Simulation summary

According to r2SCAN+rVV10, Pb substituting for As (site 4 of 4) in Hf2Zr2Ni3As8 (P-4m2) (12.5% Pb) has a density of states within about 0.4 eV of the Fermi level of 0.479 states/eV per atom.

At the LDA level, Ta5VSn2 (No. 115) shows a density of states within about 0.4 eV of the Fermi level of 1.107 states/eV per atom.

According to LDA, substitutional tellurium on the phosphorus site in AgCu5P (No. 123) (1/4 substitution) has a density of states within about 0.4 eV of the Fermi level of 0.331 states/eV per atom.

At the PBEsol level, substitutional gallium on the germanium site (5-fold site) in LaCoGe3 (No. 107) (1/15 substitution) shows a density of states within about 0.4 eV of the Fermi level of 0.386 states/eV per atom.

At the r2SCAN+rVV10 level, a neutral Nb vacancy in NbSiC2 (Pmn21) (32-atom cell) shows a density of states within about 0.4 eV of the Fermi level of 0.252 states/eV per atom.

At the r2SCAN level, substitutional iron on the copper site in BaNiCu2 (No. 166) (1/16 substitution) shows a density of states within about 0.4 eV of the Fermi level of 0.584 states/eV per atom, a spin polarisation near the Fermi level of -3.22 %, a net spin moment of the cell of 3.455 μB and a largest spin moment on one atom of 2.964 μB.

At the r2SCAN level, Cu3Al (No. 156) shows a density of states within about 0.4 eV of the Fermi level of 0.294 states/eV per atom.

According to r2SCAN, Sn2GeSi2 (No. 44) has a density of states within about 0.4 eV of the Fermi level of 0.061 states/eV per atom.

According to r2SCAN, substitutional iron on the cobalt site (next to 4 Al and 4 Co) in Co3Al (No. 225) (1/24 substitution) has a density of states within about 0.4 eV of the Fermi level of 0.758 states/eV per atom, a spin polarisation near the Fermi level of -58.14 %, a net spin moment of the cell of 39.71 μB and a largest spin moment on one atom of 2.593 μB.

At the GAM level, substitutional bismuth on the tellurium site in AgCu2SbTe4 (No. 121) (1/20 substitution) shows a density of states within about 0.4 eV of the Fermi level of 0.419 states/eV per atom.

At the LDA level, MnFe5Ni6 (No. 123) (remark: doubtful: the cells may be in different spin or electronic states, so their differences needn't come from the stated change) shows a density of states within about 0.4 eV of the Fermi level of 1.119 states/eV per atom, a spin polarisation near the Fermi level of -14.70 % and a largest spin moment on one atom of 2.539 μB.

At the r2SCAN level, a neutral titanium-site vacancy in HfTi4C5 (No. 87) (40-atom host supercell) shows a density of states within about 0.4 eV of the Fermi level of 0.219 states/eV per atom.

According to r2SCAN, NiLi6 (No. 12) has a density of states within about 0.4 eV of the Fermi level of 0.425 states/eV per atom.

At the HSE06 level, substitutional aluminum on the silicon site in Mn5Si3-type Y5Si3 (1/12 substitution) shows a density of states within about 0.4 eV of the Fermi level of 0.437 states/eV per atom.

According to WC, substitutional gold on the palladium site (site 3 of 4) in HfPd9Zn2 (No. 123) (1/18 substitution) has a density of states within about 0.4 eV of the Fermi level of 0.741 states/eV per atom.

According to PBEsol, V4SO7 (No. 44) (middle dopant–dopant configuration) has a density of states within about 0.4 eV of the Fermi level of 0.497 states/eV per atom, a spin polarisation near the Fermi level of 71.03 %, a net spin moment of the cell of 7.991 μB, a largest spin moment on one atom of 1.062 μB and an interaction energy of the pair (negative for attraction) of -1.114 eV.

At the r2SCAN level, CaPt7Sb2P2 (No. 139) (remark: doubtful: the average over energy may be far from the value at the Fermi level itself, and can even change the other way) shows a density of states within about 0.4 eV of the Fermi level of 0.343 states/eV per atom.

According to r2SCAN, AuSnSb2 (No. 122) has a density of states within about 0.4 eV of the Fermi level of 0.433 states/eV per atom.

According to LDA, Ir6Rh6TiAl3 (No. 42) has a density of states within about 0.4 eV of the Fermi level of 0.905 states/eV per atom.

At the MS-PBEl level, Hf4AuS8 (No. 216) shows a density of states within about 0.4 eV of the Fermi level of 0.284 states/eV per atom.

According to LDA, CaNb11Au4 (No. 9) (dopants on mutually distant sites) has a density of states within about 0.4 eV of the Fermi level of 1.024 states/eV per atom.

At the PBEsol level, Ti substituting for Cr (6-fold site) in Nb3Cr3C (Fd-3m) (1 in 12) (remark: doubtful: the average over energy may be far from the value at the Fermi level itself, and can even change the other way) shows a density of states within about 0.4 eV of the Fermi level of 0.787 states/eV per atom.

At the PBEsol level, neutral ruthenium on the aluminum site (next to 2 Co, 4 Rh and 2 Ru) in Ru2Rh3CoAl6 (No. 139) (24-atom host supercell) shows a density of states within about 0.4 eV of the Fermi level of 0.429 states/eV per atom, a spin polarisation near the Fermi level of -6.78 % and a largest spin moment on one atom of 1.082 μB.

At the rVV10 level, a neutral selenium-site vacancy (site 1 of 4) in TiSn2TaSe8 (No. 12) (24-atom host supercell) shows a density of states within about 0.4 eV of the Fermi level of 0.446 states/eV per atom.

According to SCAN, Ag2In (No. 189) (remark: doubtful: the k-mesh, or the interpolation on it, may be too coarse) has a density of states within about 0.4 eV of the Fermi level of 0.270 states/eV per atom.

According to r2SCAN, substitutional gold on the mercury site (4-fold site) in Cs5Hg19 (No. 87) (1/19 substitution) has a density of states within about 0.4 eV of the Fermi level of 0.359 states/eV per atom.

According to r2SCAN+D3(BJ)-ATM, substitutional cadmium on the vanadium site in D022 VAl3 (1/9 substitution) has a density of states within about 0.4 eV of the Fermi level of 0.289 states/eV per atom.

According to HLE17, the neutral hydrogen interstitial in Sc6Al2N (No. 225) (36-atom host supercell) has a density of states within about 0.4 eV of the Fermi level of 0.912 states/eV per atom.

According to PBEsol, a neutral scandium-site vacancy (12-fold site) in Sc8Te (No. 189) (27-atom host supercell) has a density of states within about 0.4 eV of the Fermi level of 1.271 states/eV per atom.

At the PBEsol level, Ru substituting for Fe in TaFe4Rh (F-43m) (1 in 16) shows a density of states within about 0.4 eV of the Fermi level of 1.119 states/eV per atom, a spin polarisation near the Fermi level of -1.79 %, a net spin moment of the cell of 25.08 μB and a largest spin moment on one atom of 1.765 μB.

At the AM05 level, Ni3Ag6In2 (C2/m) shows a density of states within about 0.4 eV of the Fermi level of 0.534 states/eV per atom.

According to r2SCAN, substitutional copper on the silver site in Hf4CoAg (No. 123) (1/4 substitution) has a density of states within about 0.4 eV of the Fermi level of 0.642 states/eV per atom, a spin polarisation near the Fermi level of -3.74 %, a net spin moment of the cell of 4.319 μB and a largest spin moment on one atom of 1.412 μB.